At the one-shot HSE06 on r2SCAN+rVV10 orbitals and geometries level, a Pca2_1 Hf<sub>0.5</sub>Zr<sub>0.5</sub>O<sub>2</sub> (100) slab in vacuum (6 cation layers) (polarization along c, alternating Hf and Zr planes, 2 O replaced by NH per 26 Å² cell on each surface) (remark: not checked against measurements; sensitive to the arrangement of H) shows a change in ionization potential relative to the bare film (from the bulk VBM, averaged over both surfaces) of -1.99 eV. According to one-shot HSE06 on r2SCAN+rVV10 orbitals and geometries, a free-standing (100) film of 8 cation layers cut from anatase (I41/amd) TiO2 (2×1 cell, with 7 HF taken up on each face per 72 Å² cell) (remark: not checked against measurements; some molecules are loosely bound and turn easily; sensitive to the arrangement of H) has a change in ionization potential relative to the bare film (from the bulk VBM, averaged over both surfaces) of 1.07 eV. At the one-shot HSE06 on r2SCAN+rVV10 orbitals and geometries level, a free-standing (001) film of 6 cation layers cut from monoclinic (P21/c) ZrO2 (with 4 H2O taken up on each face per 27 Å² cell) (remark: not checked against measurements; some molecules are loosely bound and turn easily; sensitive to the arrangement of H) shows a change in ionization potential relative to the bare film (from the bulk VBM, averaged over both surfaces) of -0.79 eV. At the one-shot HSE06 on r2SCAN+rVV10 orbitals and geometries level, a free-standing θ-Al<sub>2</sub>O<sub>3</sub>(001) slab (C2/m) with 6 cation layers (indexed on a 11.8 × 2.9 × 5.6 Å cell, 2×1 cell, with 2 × (O replaced by NH) on each face per 34 Å² cell) (remark: not checked against measurements; sensitive to the arrangement of H) shows a change in ionization potential relative to the bare film (from the bulk VBM, averaged over both surfaces) of -1.28 eV. According to one-shot HSE06 on r2SCAN+rVV10 orbitals and geometries, a substrate-free HfO<sub>2</sub> film 2 cation layers thick, cut parallel to the (-111) plane of the monoclinic P21/c crystal (H<sub>2</sub>O coverage of 4 per 44 Å² on each side) (remark: not checked against measurements; some molecules are loosely bound and turn easily; sensitive to the arrangement of H) has a change in ionization potential relative to the bare film (from the bulk VBM, averaged over both surfaces) of -1.73 eV.